At the DFT-r2SCAN level, a neutral S vacancy in Rb4STe (space group R-3m) (24-atom cell) shows an avg. 1NN radial relaxation around the defect (+ outward, − inward) of 0.166 Å and a maximum change in position of a host atom of 0.210 Å.
At the DFT-PBEsol level, a neutral Mo vacancy in Nb3MoN4 (space group Pmm2) (32-atom cell) shows an avg. 1NN radial relaxation around the defect (+ outward, − inward) of 0.100 Å and a maximum change in position of a host atom of 0.124 Å.
According to DFT (LDA), a neutral Si antisite on the Ge site (Si$_\text{Ge}$) (site 1 of 3) in monoclinic ordered Ge$_{1.5}$Si$_{1.5}$N$_4$ (space group No. 6) (supercell of 28 atoms) has an avg. 1NN radial relaxation around the defect (+ outward, − inward) of -0.072 Å and a maximum change in position of a host atom of 0.080 Å.
At the PBE+D3(BJ) level, a neutral Te vacancy (V$_\text{Te}$) (next to 3 W) in trigonal ordered Mo$_{0.5}$W$_{0.5}$STe (space group No. 156) (supercell of 24 atoms) shows an avg. 1NN radial relaxation around the defect (+ outward, − inward) of -0.098 Å and a maximum change in position of a host atom of 0.123 Å.
At the DFT-r2SCAN level, a neutral Ru antisite on the Al site (Ru$_\text{Al}$) in B2 ruthenium monoaluminide (supercell of 32 atoms) shows an avg. 1NN radial relaxation around the defect (+ outward, − inward) of -0.004 Å and a maximum change in position of a host atom of 0.019 Å.
According to DFT-PBE, a neutral Ti vacancy (V$_\text{Ti}$) in cubic ScTiCo$_4$ (space group No. 216) (supercell of 24 atoms) (remark: doubtful) has an avg. 1NN radial relaxation around the defect (+ outward, − inward) of 0.004 Å and a maximum change in position of a host atom of 0.375 Å.
According to DFT-r2SCAN, a neutral Sn antisite on the Cu site (Sn$_\text{Cu}$) (site 1 of 3) in monoclinic PdAu$_4$Cu$_3$Sn$_4$ (space group No. 12) (supercell of 36 atoms) has an avg. 1NN radial relaxation around the defect (+ outward, − inward) of 0.113 Å and a maximum change in position of a host atom of 0.195 Å.
According to DFT-PBEsol, a neutral Al-on-Cu antisite in delafossite CuAlO2 (space group R-3m) (under +0.8% of biaxial strain in the (0001) plane, 28-atom cell) has an avg. 1NN radial relaxation around the defect (+ outward, − inward) of 0.040 Å and a maximum change in position of a host atom of 0.104 Å.
According to DFT-PBEsol, a neutral W antisite on the Ge site (W$_\text{Ge}$) in tetragonal tungsten digermanide (WGe$_2$) (space group No. 139) (supercell of 27 atoms) has an avg. 1NN radial relaxation around the defect (+ outward, − inward) of -0.022 Å and a maximum change in position of a host atom of 0.085 Å.
According to DFT-PBE, a neutral Sc vacancy (V$_\text{Sc}$) (site 3 of 3) in rhombohedral ordered Sc$_{0.6}$In$_{0.2}$Al$_{0.2}$N (space group No. 160) (supercell of 30 atoms) has an avg. 1NN radial relaxation around the defect (+ outward, − inward) of 0.151 Å and a maximum change in position of a host atom of 0.169 Å.
According to DFT-PBE, a neutral Ga vacancy (V$_\text{Ga}$) in orthorhombic ordered Ga$_{0.25}$Al$_{0.75}$P$_{0.75}$As$_{0.25}$ (space group No. 25) (supercell of 32 atoms) has an avg. 1NN radial relaxation around the defect (+ outward, − inward) of -0.015 Å and a maximum change in position of a host atom of 0.051 Å.
At the DFT-PBE level, a neutral N vacancy (V$_\text{N}$) (next to 3 Al and 1 In) in trigonal InGaAlN$_3$ (space group No. 156) (supercell of 36 atoms) shows an avg. 1NN radial relaxation around the defect (+ outward, − inward) of 0.047 Å and a maximum change in position of a host atom of 0.332 Å.